Calculations on the reaction [NbO(OH)₃(H₂O)₂] + Cl⁻ + H⁺ ⇌ [NbOCl(OH)₂(H₂O)₂] + H₂O in aqueous solution with PBE0-D3(BJ)/SMD//B3LYP-D4 with 12 explicit outer waters (remark: not checked against measurements, and ωB97M-V/SMD's mean absolute error on binding constants is 1.8 log units) yield a decadic logarithm of Keq at 25 °C of -0.8.